We ran RPBE on a CsCl-type RuAl bicrystal with Ti-for-Ru substitution at its Σ5 (210)[001] symmetric tilt boundary (0.84 solutes per nm² of boundary) (remark: not checked against measurements) and found that its minimum E_seg with respect to an equivalent bulk RuAl site (negative if bound) is -1.78 eV.